First-principles data

Within HSE, an O vacancy near the interface of orthorhombic HfO2(100) on amorphous Al2O3 (a-Al2O3 side, 3.9 Å from interface 2, site with 3 Al nearest neighbors) (remark: one site in one model; a metastable level; a nearby site is lower; a lower state of another sort isn't counted; includes a wider rearrangement of the stack; not converged with the cell's size; a lower structure may be missing; this method missed its lab check; includes rebonding) is found to have a vertical trap level above EV of orthorhombic HfO2 for charge +1 to +2 of 1.99 eV, a lattice relaxation energy following the vertical +1 → +2 transition of 2.74 eV and a ΔQ (+2/+1) of 14.7 amu^½ Å.